{"compound": "InGa2PBi2", "space_group": "I-4m2, tetragonal", "system": "+2% uniaxial strain along [100]", "method": "DFT-PBEsol", "average volume per atom [Å^3/atom]": 29.4}
{"compound": "Sc8AlInN10", "space_group": "R-3m", "system": "at 6 GPa", "method": "hybrid DFT (HSE06)", "theoretical smallest direct gap [eV]": 2.321}
{"compound": "Zr3CN2", "space_group": "C2/m", "method": "DFT-PBEsol", "average volume per atom [Å^3/atom]": 12.1}
{"compound": "Al2PSb", "space_group": "R3m, rhombohedral", "system": "+1.2% shear strain between [1-100] and [11-20]", "method": "DFT-PBEsol", "remark": "doubtful", "effective mass of electrons [mₑ]": 0.16}
{"compound": "In3GaSe4 (indium gallium selenide)", "space_group": "P3m1, trigonal", "system": "+1% uniaxial strain along [0001]", "method": "DFT (LDA)", "effective mass of electrons [mₑ]": 0.07}
{"compound": "Al2SeS", "space_group": "R3m", "method": "PBE+D3(BJ)", "directional harmonic mean hole mass ⟨1/mh*⟩⁻¹ [mₑ]": 0.514}
{"compound": "Ag-Cu-Al compound AgCuAl2", "space_group": "Pmm2, orthorhombic", "system": "+1.5% uniaxial strain along [001]", "method": "PBE+D4", "average volume per atom [Å^3/atom]": 14.8}
{"compound": "tetragonal SrWO4", "system": "+2.4% uniaxial strain along [001]", "method": "PET-MAD-S 1.6 (machine-learned potential)", "strain energy per atom [meV/atom]": 2.041, "stress along the uniaxial loading direction (positive for tension) [GPa]": 1.878}
{"compound": "In4PAs3", "space_group": "Pmm2", "system": "+3.6% biaxial strain in the (001) plane", "method": "PET-OMat-S (machine-learned potential)", "strain energy per atom [meV/atom]": 15.68, "avg. in-plane stress (+ = tension) [GPa]": 2.314}
{"compound": "W-Mo compound WMo", "space_group": "Imma, orthorhombic", "system": "+2.4% uniaxial strain along [010]", "method": "DFT (r2SCAN)", "DOS within ~0.2 eV of EF [states/eV per atom]": 0.488}
{"compound": "Cd2Zn2S3Te", "space_group": "P3m1", "method": "PBE+D3", "enthalpy of formation [eV per atom]": -0.65}
{"compound": "Ni2NBr", "space_group": "P3m1", "method": "DFT-PBEsol", "average volume per atom [Å^3/atom]": 13.8}
{"compound": "SnGeSi2O8", "space_group": "Pmmm, orthorhombic", "system": "+1.5% shear strain between [100] and [001]", "method": "PBE0@PBE", "theoretical smallest direct gap [eV]": 4.401}
{"compound": "TiMoN (titanium molybdenum nitride)", "space_group": "P3m1, trigonal", "method": "DFT-PBEsol", "DOS within ~0.2 eV of EF [states/eV per atom]": 0.396, "average vF [10⁵ m/s]": 5.000, "isotropically averaged Drude plasma energy [eV]": 4.894, "in-plane Drude plasma frequency [eV]": 4.781, "Drude ħω_p (c-axis component) [eV]": 5.111, "directionally averaged resistivity–mean free path product [10⁻¹⁶ Ω m²]": 11.33}
{"compound": "MgMn4O8 (magnesium manganese oxide)", "space_group": "R-3m, rhombohedral", "method": "DFT-PBEsol", "average volume per atom [Å^3/atom]": 10.3}
{"compound": "TiOF2", "space_group": "P4/mmm", "system": "at 4.5 GPa", "method": "DFT-PBEsol", "directional harmonic mean hole mass ⟨1/mh*⟩⁻¹ [mₑ]": 0.518}